Computed values

compound; space group; case; method; remark; isotropic ³¹P hyperfine coupling constant [MHz]; dipolar ³¹P hyperfine coupling T (A∥ = A_iso + 2T) [MHz]
zinc-blende InP; F-43m; In on P's site, charge +2, spin 1, about C3v symmetry, nucleus: P with 4 In at 2.54 to 2.55 Å, 8.39 Å from the atom with the most spin, mean of 6 alike; r2SCAN on HSE06 geometries; "the ground state is unsure; the isotropic part lacks core polarization"; 11.6; 2.66
zinc-blende GaP; F-43m; Ta on Ga's site, charge 0, spin 1, about Td symmetry, nucleus: P with 3 Ga at 2.37 Å and 1 Ta at 2.42 Å, 2.42 Å from the atom with the most spin, mean of 4 alike; PBEsol on HSE06 geometries; "the isotropic part lacks core polarization; in a test radical the isotropic part was over 25% off the all-electron value"; -39.0; -1.47